Simulation summary

| formula | space group | case | functional | fractional antisite occupancy at 1000 K from a cluster expansion fitted to a machine-learning interatomic potential and scaled to DFT [%] | DFT-scaled ordering energy (ML potential cluster expansion) [meV per atom] |
|---|---|---|---|---|---|
| Sc-Ni-Al compound ScNiAl$_2$ | Cmcm, no. 63 | pair: Al Ni | PET-OMATPES scaled to r²SCAN, in a cluster expansion on structures that the potential relaxed and DFT didn't | 0.0 | 218 |